{"compound": "amorphous SiO2 with 4.1 OH per nm²", "system": "etch step (*O)2SiF(OH) + HF(g) + H2O(g) → (*O)SiF2(OH) + *OH + H2O(g) (HF breaking the Si-O back bond, with H2O as the proton's relay), at a site where one Si atom starts bonded to F at 1.59, O at 1.59, O at 1.61, O at 1.63 Å, 1.45 nm² cell", "method": "ωB97M-V//r2SCAN+rVV10", "remark": "r2SCAN+rVV10 missed its lab check on barriers; one patch of a glass that a learned potential made; one site of one small amorphous model; the reference surface relaxed to a lower form; the surface is metastable, as it has a lower form", "intrinsic activation energy (relative to the adsorbed reactant) [eV]": 0.39}